{"formula": "Sr2HfPbO6", "sg": "Fm-3m", "xc": "PBE", "conduction-band effective mass [m_0]": 0.32}
{"formula": "HfZr2SiO8", "sg": "Pmmm", "case": "at 7.5 GPa", "xc": "PBE", "conduction-band effective mass [m_0]": 0.59}
{"formula": "ordered W0.5Mo0.5O3", "case": "sheet, in-plane εxx = εyy = +2.4%", "xc": "LDA", "conduction-band effective mass [m_0]": 0.76}
{"formula": "GaB4P5", "sg": "Cm", "case": "+2.4% biaxial strain in the (001) plane, other dimensions held", "xc": "GFN1-xTB (tight binding)", "conduction-band effective mass [m_0]": 0.08}